DFT results

crystal & space group & functional & energy of mixing from Fe2PdB2 and Fe2PtB2 in the P4/mbm structure [meV/atom] & Poisson's ratio (Hill average) & longitudinal speed of sound in a polycrystal [km/s] & transverse speed of sound in a polycrystal [km/s] & elastic Debye temperature [K] \\
\hline
PtPdFe4B4 & P4/m & PBEsol & 0.981 & 0.333 & 6.201 & 3.101 & 490.4 \\